{"formula": "W(110)/m-HfO2(010)/W(110) MIM structure with 5.6 added oxygen atoms per nm²", "case": "W atom (bonded to 10 W at 2.57 to 3.20 Å and 2 Hf at 3.22 to 3.56 Å; 2.0 Å from the defect's centre; in the electrode's outer plane) at an O vacancy (1.9 Å into the monoclinic HfO2(010) from the electrode's outer plane) in a stack", "xc": "r2SCAN ΔSCF", "remark": "atoms' shifts narrowly missed their lab check; one small model of the interface", "W 4f7/2 CEBE (zero at EF, scale calibrated to one measured line) [eV]": 30.63, "W 4f CLS vs. the average BE in the defect-free electrode interior [eV]": -0.47}